Computed values

When Ru8Nb3Ti (space group P-4m2) (in the unit cell of TiNb3Co8) is calculated with PW91, the D(E) averaged from about 0.4 eV below to about 0.4 eV above EF is 0.924 states/eV per atom. We ran DFT-PBE on W2Ta5C7 (space group R-3m) (uniaxial ε_[1-100] = +2%, ε⊥ = 0) and found that its D(E) averaged from about 0.4 eV below to about 0.4 eV above EF is 0.373 states/eV per atom, its elastic strain energy is 7.466 meV/atom and its tension-positive uniaxial stress is 10.59 GPa. When VWZr2O8 (space group Cmmm) is calculated with LAK, the D(E) averaged from about 0.4 eV below to about 0.4 eV above EF is 0.221 states/eV per atom, the spin polarisation in the vicinity of the Fermi level is 88.33 % and the largest on-site spin moment is 2.322 μB. When VZr2N3 (space group C2/m) is calculated with DFT-PBEsol, the D(E) averaged from about 0.4 eV below to about 0.4 eV above EF is 0.467 states/eV per atom and the largest on-site spin moment is 1.297 μB. We ran DFT (LDA) on Co6HfGe3Si3 (space group P-6m2) (at a pressure of 6 GPa) and found that its D(E) averaged from about 0.4 eV below to about 0.4 eV above EF is 0.633 states/eV per atom. When Cr3WO8 (space group Pm) is calculated with r2SCAN+rVV10, the D(E) averaged from about 0.4 eV below to about 0.4 eV above EF is 0.278 states/eV per atom, the spin polarisation in the vicinity of the Fermi level is 75.11 % and the largest on-site spin moment is 2.233 μB. We ran SCAN on TaNbC2 (space group P-3m1) and found that its D(E) averaged from about 0.4 eV below to about 0.4 eV above EF is 0.309 states/eV per atom. We ran DFT-PBE on Ta2CN (space group Pmmm) and found that its D(E) averaged from about 0.4 eV below to about 0.4 eV above EF is 0.365 states/eV per atom. We ran r2SCAN+rVV10 on SnGeSe4 (space group P-3m1) ([0001], [1-100] shear strain component = +1.5%) and found that its D(E) averaged from about 0.4 eV below to about 0.4 eV above EF is 0.198 states/eV per atom. When Si3C2Ge (space group P3m1) (at a pressure of 1.5 GPa) is calculated with DFT (LDA), the D(E) averaged from about 0.4 eV below to about 0.4 eV above EF is 0.242 states/eV per atom. We ran DFT-PBEsol on Ag3Cu3Sn2 (space group Pm) (-0.8% uniaxial strain along [001]) and found that its D(E) averaged from about 0.4 eV below to about 0.4 eV above EF is 0.265 states/eV per atom, its elastic strain energy is 0.266 meV/atom and its tension-positive uniaxial stress is -0.591 GPa. We ran PBE+D3(BJ) on PtTaSe4 (space group C2/c) (+1.5% strain applied along the [010] axis) and found that its D(E) averaged from about 0.4 eV below to about 0.4 eV above EF is 0.501 states/eV per atom, its elastic strain energy is 1.456 meV/atom and its tension-positive uniaxial stress is 1.579 GPa.